DFT results

Q: What does HSE06 on r²SCAN geometries give for a Ga atom (with a share of the trapped electrons; neighbours O at 1.84, 1.89 and 1.90 Å; nearest metal In at 2.60 Å; 2.03 Å from the defect) at an O vacancy holding one H (charge -1; as H on metal; the missing O was bonded to 1 Ga and 3 Zn; nearest metals Zn at 2.0 Å, Ga at 2.0 Å, In at 2.1 Å, Zn at 2.8 Å and Ga at 2.9 Å) in a-InGaZnO4 model prepared by cooling at 3 K/ps (remark: such values missed their lab check; a learned potential made the glass; metals trap two of the electrons, and in HSE06 such forms are almost never as stable as charge +1)?
A: The gallium-71 quadrupolar coupling C_Q is -15.8 MHz and the asymmetry parameter of the nuclear quadrupole interaction is 0.41.